formula; system; method; remark; result
a-InGaZnO4 (cooling rate 3 K/ps); "O atom (bonded to 3 In and 1 Ga; 3.96 Å from the defect) at interstitial H (charge -1; as H on metal; nearest metals Zn at 1.6 Å, Zn at 1.9 Å, In at 2.5 Å, Zn at 2.7 Å and In at 2.8 Å)"; LAK on r2SCAN geometries; "such values missed their lab check; a learned potential made the glass; usually not the lowest form at this charge; includes a lasting rearrangement of the glass"; ¹⁷O QCC (C_Q) 2.21 MHz
amorphous oxide with a metal composition of In:Ga:Zn = 3:2:1; O atom (bonded to 1 In, 2 Ga and 1 Zn at 1.89 to 2.24 Å), melt-quench model no. 2, without defects; HSE06 on r2SCAN geometries; "such values missed their lab check; a learned potential made the glass"; ¹⁷O QCC (C_Q) -1.96 MHz
amorphous oxide with a metal composition of In:Ga:Zn = 1:3:2; "O atom (bonded to 2 Ga and 1 Zn; 3.44 Å from the defect) at interstitial H (charge -1; as H on metal; nearest metals Ga at 1.5 Å, Zn at 2.6 Å, Ga at 3.0 Å, Ga at 3.0 Å and Ga at 3.1 Å)"; HSE06 on r2SCAN geometries; "such values missed their lab check; a learned potential made the glass; usually not the lowest form at this charge"; ¹⁷O QCC (C_Q) 5.00 MHz
amorphous oxide with a metal composition of In:Ga:Zn = 2:1:1; "O atom (bonded to 2 In, 1 Ga and 1 Zn; 3.67 Å from the defect) at interstitial H (charge +1; as a hydroxyl; nearest metals In at 2.4 Å, In at 2.5 Å, Ga at 2.6 Å, In at 2.8 Å and In at 3.0 Å)"; DFT (r2SCAN); "such values missed their lab check; a learned potential made the glass"; "¹⁷O QCC (C_Q) -2.18 MHz; asymmetry parameter η of the electric field gradient tensor 0.88"
indium zinc oxide (amorphous, 1 In per 1 Zn); "O atom (bonded to 1 In and 3 Zn; 2.95 Å from the defect) at an O vacancy holding one H (charge +1; as H on metal; the missing O was bonded to 3 In and 1 Zn; nearest metals Zn at 2.0 Å, In at 2.2 Å, In at 2.2 Å, In at 2.7 Å and Zn at 3.3 Å)"; HSE06 on r2SCAN geometries; "such values missed their lab check; a learned potential made the glass"; ¹⁷O QCC (C_Q) -1.58 MHz
gallium zinc oxide (amorphous, 2 Ga per 1 Zn); O atom (bonded to 2 Ga and 1 Zn at 1.83 to 1.93 Å), melt-quench model no. 1, without defects; DFT (r2SCAN); "such values missed their lab check; a learned potential made the glass"; "¹⁷O QCC (C_Q) 4.81 MHz; asymmetry parameter η of the electric field gradient tensor 0.35"
amorphous oxide with a metal composition of In:Ga:Zn = 2:1:3; O atom (bonded to 3 In and 1 Zn at 2.07 to 2.37 Å), melt-quench model no. 2, without defects; r2SCAN with semicore states; "such values missed their lab check; a learned potential made the glass"; ¹⁷O QCC (C_Q) 2.79 MHz
amorphous oxide with a metal composition of In:Ga:Zn = 3:1:1; "O atom (bonded to 2 In and 2 Zn; 3.45 Å from the defect) at interstitial H (charge -1; as a hydroxyl; nearest metals Ga at 2.4 Å, Zn at 2.7 Å, Ga at 2.8 Å, Zn at 2.8 Å and Zn at 3.0 Å)"; LAK on r2SCAN geometries; "such values missed their lab check; a learned potential made the glass; it may ionize in a larger cell; metals trap two of the electrons, and in HSE06 such forms are almost never as stable as charge +1; includes a lasting rearrangement of the glass"; ¹⁷O QCC (C_Q) -1.43 MHz
amorphous oxide with a metal composition of In:Ga:Zn = 1:2:1; "O atom (bonded to 1 In and 3 Ga; 3.33 Å from the defect) at interstitial H (charge -1; as a hydroxyl; nearest metals Ga at 2.5 Å, Ga at 2.6 Å, Ga at 2.6 Å, Ga at 2.6 Å and In at 2.6 Å)"; DFT (r2SCAN); "such values missed their lab check; a learned potential made the glass; metals trap two of the electrons, and in HSE06 such forms are almost never as stable as charge +1"; "¹⁷O QCC (C_Q) 3.81 MHz; asymmetry parameter η of the electric field gradient tensor 0.75"
indium zinc oxide (amorphous, 1 In per 2 Zn); "O atom (bonded to 2 In and 2 Zn; 3.24 Å from the defect) at interstitial H (charge -1; as a hydroxyl; nearest metals Zn at 2.4 Å, In at 2.4 Å, In at 2.8 Å, Zn at 3.0 Å and In at 3.0 Å)"; LAK on r2SCAN geometries; "such values missed their lab check; a learned potential made the glass; it may ionize in a larger cell; metals trap two of the electrons, and in HSE06 such forms are almost never as stable as charge +1"; ¹⁷O QCC (C_Q) 1.95 MHz
amorphous In-Zn oxide (In:Zn = 5:1); "O atom (bonded to 4 In; 3.99 Å from the defect) at interstitial H (charge +1; as a hydroxyl; nearest metals In at 2.6 Å, In at 2.7 Å, In at 2.9 Å, In at 3.0 Å and In at 3.2 Å)"; LAK on r2SCAN geometries; "such values missed their lab check; a learned potential made the glass"; ¹⁷O QCC (C_Q) 2.34 MHz
amorphous oxide with a metal composition of In:Ga:Zn = 3:1:2; O atom (bonded to 3 In and 1 Ga at 2.16 to 2.24 Å), melt-quench model no. 4, without defects; DFT (r2SCAN); "such values missed their lab check; a learned potential made the glass"; "¹⁷O QCC (C_Q) 3.95 MHz; asymmetry parameter η of the electric field gradient tensor 0.29"
amorphous In-Ga-Zn oxide (In:Ga:Zn = 2:1:2); "O atom (bonded to 2 In, 1 Ga and 1 Zn; 3.89 Å from the defect) at an O vacancy (charge 0; the missing O was bonded to 2 In and 2 Zn; nearest metals In at 2.0 Å, In at 2.2 Å, Zn at 2.6 Å, Zn at 3.1 Å and In at 3.7 Å)"; HSE06 on r2SCAN geometries; "such values missed their lab check; a learned potential made the glass; it may ionize in a larger cell"; ¹⁷O QCC (C_Q) 1.35 MHz
amorphous In-Zn oxide (In:Zn = 1:5); O atom (bonded to 4 Zn at 1.93 to 2.07 Å), defect-free, quenched sample 2; r2SCAN with semicore states; "such values missed their lab check; a learned potential made the glass"; ¹⁷O QCC (C_Q) -1.39 MHz
gallium zinc oxide (amorphous, 5 Ga per 1 Zn); "O atom (bonded to 3 Ga; 3.56 Å from the defect) at an O vacancy (charge +2; the missing O was bonded to 4 Ga; nearest metals Ga at 1.9 Å, Ga at 2.1 Å, Ga at 2.2 Å, Ga at 2.4 Å and Ga at 3.6 Å)"; DFT (r2SCAN); "such values missed their lab check; a learned potential made the glass"; "¹⁷O QCC (C_Q) 5.35 MHz; asymmetry parameter η of the electric field gradient tensor 0.54"
amorphous Ga2O3; O atom (bonded to 3 Ga at 1.86 to 2.02 Å), defect-free, quenched sample 4; DFT (r2SCAN); "such values missed their lab check; a learned potential made the glass"; "¹⁷O QCC (C_Q) 5.86 MHz; asymmetry parameter η of the electric field gradient tensor 0.37"